HISS run on CdIn2GeP4 (I-42m) finished: computed electronic band gap at the HISS level = 1.97 eV, computed HISS minimum direct gap minus fundamental gap = 0.00 eV
r2SCAN+DMFT at 600 K with a fixed double counting run on Rh2FeGa (Fm-3m), double counting: fixed, kelvin: 600 finished: DMFT magnetic-ion character of the band-edge states (lesser of the two edge values, 0 if there is no gap or a broad band defines it) = 0.00 %